Calculated properties

Formula & Symmetry & experiment & Functional & Remark & Energy of formation [eV/atom] \\
\hline
CS2 & Cmce & - & PET-OMAD-S (machine-learned potential) & doubtful: it includes the strain energy of another functional's geometry & 0.37 \\
CaCo2AsP & I4mm & - & DFT (PBEsol) & - & -0.80 \\
Sc4CuAuAg6 & I4mm & - & r²SCAN+rVV10+SOC & - & -0.38 \\
In2Sb5 & R-3m & - & PET-OMAD-S (machine-learned potential) & - & 0.11 \\
Nb4Ga2BC & P312 & - & MACE-MPA-0 (machine-learned potential) & - & -0.53 \\
YO2 & C2/m & - & MS-PBEl & - & -3.00 \\
Sr2PtIn3Ga4 & P-4m2 & - & DFT (PBEsol) & - & -0.43 \\
IrCo4 & C2/m & - & DFT (PBEsol) & - & 0.06 \\
Mg3Hg3S4Se2 & P3m1 & - & HSE06 hybrid DFT & - & -0.85 \\
Si2CAs4 & Aea2 & - & r2SCAN meta-GGA & - & 0.46 \\
anatase-type SnO2 & - & SnO2 (tetragonal, P42/mnm): formation enthalpy -580.7 kJ/mol (298 K) & RPA@r²SCAN & - & -1.84 \\
TiSnN2H2 & P4mm & - & DFT (PBEsol) & - & 0.01 \\
MgCdIn4Se8 & R3m & - & DFT-LDA & doubtful: it includes the strain energy of another functional's geometry & -0.58 \\
BiInO3 & Pcca & - & DFT (PBEsol) & - & -1.42 \\
Cs4RbLiO2Se & P4/mmm & - & HSE06 hybrid DFT & - & -1.13 \\
LiBa2CuO4 & P4/mmm & - & DFT (PBEsol) & - & -1.93 \\
TaNb2MoS8 & P-6m2 & - & r²SCAN+D3(BJ) & - & -1.20 \\
TiCuSiP & P4/nmm & - & GAM & - & -0.56 \\
NpMn2 & Fd-3m & - & MACE-MPA-0 (machine-learned potential) & - & 0.04 \\
C18H10Cl2O2S2 & P2_1/c & - & r²SCAN+D3(BJ) & - & -0.16 \\
PtTe2 & P6_3/mmc & PtTe2 (P-3m1): formation enthalpy -14 kcal/mol, or -0.202 eV/atom (298 K) & SCAN & doubtful: it includes the strain energy of another functional's geometry & -0.22 \\
TiWNbC3 & P3m1 & - & HSE06 hybrid DFT & doubtful: it includes the strain energy of another functional's geometry & -0.53 \\
Cs2ScCl5 & P4/mmm & - & PET-OMAD-S (machine-learned potential) & - & -2.18 \\
TiFe6Ge4Si2 & P6/mmm & - & PET-OMat-S (machine-learned potential) & - & -0.31 \\
Pb5GeO8 & P-1 & - & rev-vdW-DF2 & - & -1.31 \\
Pt2Ge3 & P6_3/mmc & - & PET-OMat-S (machine-learned potential) & - & -0.39 \\
IrCo5Al6 & Cmmm & - & DFT-LDA & doubtful: it includes the strain energy of another functional's geometry & -0.70 \\
HfTa2Te6 & C2/m & - & rev-vdW-DF2 & - & -0.47 \\
Ti2CrCN2 & Fmm2 & - & PET-OMat-S (machine-learned potential) & - & -1.06 \\
CdPb3S3Se & Pmmm & - & r2SCAN meta-GGA & - & -0.64 \\
Cr2FeGaN & P4/mmm & - & DFT-LDA & doubtful: it includes the strain energy of another functional's geometry & -0.29 \\
SrAg3Ga & I4mm & - & GAM & - & -0.02 \\